First-principles data

LiGaO2 (I41/amd); r2SCAN; formation enthalpy: -2.14 eV per atom
NaBa2La4Ni2Zn16Si2 (I4/mmm); r2SCAN+rVV10; formation enthalpy: -0.38 eV per atom